Computed values

| Compound | Symmetry | System | Functional | Remark | Result |
|---|---|---|---|---|---|
| Cu3Au-type NbIr3 | - | - | r²SCAN+SOC | - | electronic density of states near the Fermi level (within about 0.4 eV) 0.411 states/eV per atom |
| magnesium scandium nitride Mg2Sc6N | Fm-3m, #225 | - | DFT (PBEsol) | - | formation enthalpy -0.47 eV atom⁻¹ |
| TaPt2Se2S3Te | Cm | - | vdW-DF3-opt1 | doubtful: it includes the strain energy of another functional's geometry | mixing energy relative to TaPt2Se5Te and TaPt2S5Te in the Cm structure -28.97 meV per atom |
| WMo3Ge5Si3 | P4mm | neutral Ge-on-Si antisite (next to 1 Ge, 1 Mo, 4 Si and 4 W), 48-atom cell | DFT (PBEsol) | - | electronic density of states near the Fermi level (within about 0.4 eV) 0.211 states/eV per atom |
| lithium zinc gallium oxide LiZn2GaO4 | I-42m, #121 | neutral Zn vacancy, 32 atoms per supercell | GW (G0W0 from r²SCAN) | doubtful | calculated maximum gap around the Fermi energy 1.729 eV |
| Sc-Pd-Ni compound Sc3Pd2Ni | P-3m1, #164 | (10-10) slab, 7.9-Å-thick slab | r2SCAN meta-GGA | - | electronic density of states near the Fermi level (within about 0.2 eV) 0.835 states/eV per atom |
| VHf2NbC4 | C2/m | (010) surface, 7.9 Å film | DFT (PBEsol) | - | electron work function 3.68 eV |
| CuIrGeS4 | Imma, #74 | neutral Ir antisite on the Ge site, 28 atoms per supercell | DFT (PBEsol) | doubtful | M_tot per cell 0.101 μB; largest on-site spin moment 0.009 μB |